Calculated properties

orthorhombic tridymite (SiO2) (C222_1), -2% [001] uniaxial strain
functional: DFT-LDA
energy relative to the unstrained cell: 1.264 meV/atom
uniaxial stress, positive in tension: -0.994 GPa

LiInTe2 (P-3m1), +1.5% [11-20] uniaxial strain
functional: r2SCAN+rVV10
energy relative to the unstrained cell: 1.002 meV/atom
uniaxial stress, positive in tension: 0.777 GPa

FeAuF6 (R-3), +1.6% biaxial strain in the (10-10) plane
functional: MACE-MPA-0 (machine-learned potential)
energy relative to the unstrained cell: -20.98 meV/atom
mean in-plane stress, positive in tension: -0.325 GPa

BaSrPb4Te6 (C2/m), -1.2% [010] uniaxial strain
functional: GGA-PBEsol
energy relative to the unstrained cell: 0.639 meV/atom
uniaxial stress, positive in tension: -0.479 GPa

tetradymite-type Sb2SeTe2, [1-100]–[0001] shear strain: +2.25%
functional: r2SCAN+rVV10
energy relative to the unstrained cell: 0.765 meV/atom
shear stress: 0.332 GPa

Ba2ScBiO6 (R-3), +2% biaxial strain in (0001), no Poisson relaxation
functional: HSE
remark: doubtful
energy relative to the unstrained cell: 11.71 meV/atom
mean in-plane stress, positive in tension: 6.131 GPa

HfSSe (P3m1), +2% biaxial strain in (0001), no Poisson relaxation
functional: r2SCAN+D3(BJ)
energy relative to the unstrained cell: 9.432 meV/atom
mean in-plane stress, positive in tension: 3.051 GPa

zinc-blende InP, [001]–[110] shear strain: +5.4%
functional: DFT-LDA
energy relative to the unstrained cell: 10.22 meV/atom
shear stress: 2.454 GPa

AlBNP (Pmc2_1), +3% biaxial strain in (001), no Poisson relaxation
functional: r²SCAN
energy relative to the unstrained cell: 24.40 meV/atom
mean in-plane stress, positive in tension: 10.56 GPa

IO2F (Cc), +2% isotropic strain within the (010) plane
functional: r2SCAN+D3(BJ)
remark: doubtful: it relaxed to a cell whose proportions differ from the given one's by over 8%
energy relative to the unstrained cell: 1.486 meV/atom
mean in-plane stress, positive in tension: 0.725 GPa

FrCs3Br4 (Cmmm), -0.75% isotropic strain within the (010) plane
functional: r2SCAN+D3(BJ)-ATM
energy relative to the unstrained cell: 0.612 meV/atom
mean in-plane stress, positive in tension: -0.274 GPa

Cu3VS3Se (R3m), +0.75% [11-20] uniaxial strain
functional: r2SCAN+SOC
energy relative to the unstrained cell: 0.210 meV/atom
uniaxial stress, positive in tension: 0.450 GPa

SnGe7Si4 (P1), -1.6% isotropic strain within the (001) plane
functional: GGA-PBEsol
energy relative to the unstrained cell: 6.526 meV/atom
mean in-plane stress, positive in tension: -2.965 GPa

Al3PAs2 (Imm2), +1.5% biaxial strain in the (001) plane
functional: GFN1-xTB (tight binding)
energy relative to the unstrained cell: 2.516 meV/atom
mean in-plane stress, positive in tension: 1.217 GPa

Rb2CdF4 (I4/mmm), -0.8% isotropic strain within the (001) plane
functional: r2SCAN+D3(BJ)-ATM
energy relative to the unstrained cell: 0.702 meV/atom
mean in-plane stress, positive in tension: -0.755 GPa

InGa2P3 (I-4m2), -1.5% isotropic strain within the (001) plane
functional: PET-OMat-S (machine-learned potential)
energy relative to the unstrained cell: 3.590 meV/atom
mean in-plane stress, positive in tension: -1.728 GPa

beta-Al2TiO5 (Cmcm), +1.5% biaxial strain in the (100) plane
functional: PET-MAD-S 1.6 (machine-learned potential)
energy relative to the unstrained cell: 4.016 meV/atom
mean in-plane stress, positive in tension: 4.052 GPa

ScInS2 (R3m), -3.6% isotropic strain within the (0001) plane
functional: r2SCAN+rVV10
energy relative to the unstrained cell: 22.65 meV/atom
mean in-plane stress, positive in tension: -4.649 GPa

BaSiF6 (Fm-3m), +4.5% biaxial strain in (001), no Poisson relaxation
functional: r2SCAN+D3(BJ)
energy relative to the unstrained cell: 26.68 meV/atom
mean in-plane stress, positive in tension: 4.098 GPa

Sr2PtH4 (I4/mmm), -2% biaxial strain in the (001) plane
functional: LDA+SOC
energy relative to the unstrained cell: 3.792 meV/atom
mean in-plane stress, positive in tension: -2.308 GPa

BaRhO6I (P312), [11-20]–[0001] shear strain: +4.5%
functional: SCAN+rVV10
energy relative to the unstrained cell: 3.515 meV/atom
shear stress: 1.601 GPa

ScAl3N4 (P3m1), -3% biaxial strain in (0001), no Poisson relaxation
functional: SevenNet-l3i5 (machine-learned potential)
energy relative to the unstrained cell: 29.26 meV/atom
mean in-plane stress, positive in tension: -14.21 GPa

Ba4SrTe5 (R-3m), +2.4% [0001] uniaxial strain
functional: r²SCAN
energy relative to the unstrained cell: 2.658 meV/atom
uniaxial stress, positive in tension: 0.851 GPa

Cd4S2SeTe (R3m), -0.75% uniaxial strain along [1-100]
functional: PET-OMAD-S (machine-learned potential)
energy relative to the unstrained cell: 0.207 meV/atom
uniaxial stress, positive in tension: -0.311 GPa